Formula  Symmetry  Theory  Formation energy [eV/atom]
BeSnN<sub>2</sub> (beryllium tin nitride)  No. 33  r2SCAN  -0.5